Computed values

With r2SCAN on r2SCAN+rVV10 geometries, we obtain for a surface Hf atom (bonded to 7 O and F; 5.5 Å below the adsorbate-free surface's top heavy atom) beside intact adsorbed NMe3 on fluorinated ($\bar{1}$11) face of monoclinic-phase HfO$_{2}$ carrying 18.3 fluorine atoms per square nanometer (adsorbed at an areal density of 0.76/nm²) (remark: the surface is metastable, as it has a lower form; a bond of the surface opens) a net Bader charge of the hafnium atom in the ground state of 2.67 e and a net Bader charge of the core-ionized hafnium atom, core-hole charge included of 2.82 e.
With HSE06 on r2SCAN geometries, we obtain for a Zn atom (bonded to 4 O; 3.00 Å from the defect) at interstitial H (charge -1; as a hydroxyl; nearest metals Ga at 2.4 Å, Ga at 2.6 Å, Zn at 2.6 Å, Zn at 2.8 Å and Zn at 3.0 Å) in amorphous GaZnO_x (Ga/Zn = 1/2) (remark: such values missed their lab check; a learned potential made the glass; metals trap two of the electrons, and in HSE06 such forms are almost never as stable as charge +1) a ⁶⁷Zn NQCC (C_Q) of 25.3 MHz.
With ωB97M-V/C-PCM//B3LYP-D4, we obtain for wet-chemical oxidation of the Si-Si bond in the silicon model cluster SiH$_{3}$-SiH$_{3}$ by aqueous H$_{2}$O$_{2}$ (1 further explicit water, etchant at 1 mol/L, one-step oxidation) (remark: this method missed its lab check; the change with temperature is unreliable) a decadic logarithm of the Eyring–Polanyi rate per bond in s⁻¹ at 80 °C with etchant at 1 mol dm⁻³ of -9.7.
With HSE06 on r2SCAN geometries, we obtain for a Ga atom (bonded to 5 O; 3.34 Å from the defect) at interstitial H (charge -1; as H on metal; nearest metals Ga at 1.7 Å, In at 2.2 Å, Ga at 2.8 Å, Zn at 2.9 Å and In at 3.0 Å) in amorphous phase of In-Ga-Zn-O with 2:3:1 cation stoichiometry (remark: such values missed their lab check; a learned potential made the glass; usually not the lowest form at this charge; includes a lasting rearrangement of the glass) a ⁷¹Ga quadrupole coupling constant (C_Q) of 20.4 MHz.